r2SCAN+D3(BJ) predicts that β-quartz germanium dioxide has a computed Eg (direct) of 4.017 eV. Experimentally, GeO2 (rutile, P42/mnm) has an optical gap of 5.35 eV (direct-allowed transition).
PBE+D3(BJ) gives Mg2Zn2TeSe3 [Fmm2, #42] (+0.75% biaxial strain in the (001) plane) an average electron effective mass of 0.14 m₀.
revPBE gives a 2D sheet of GeSb2SeTe3 (+3% biaxial strain in its plane) (remark: doubtful) a workfunction of 5.21 eV.
GGA-PBEsol gives Ti2CN [Cm, #8] a DOS near EF (about ±0.4 eV) of 0.306 states/eV per atom and a total energy with respect to the C2/m-ordered phase of 5.543 meV per atom.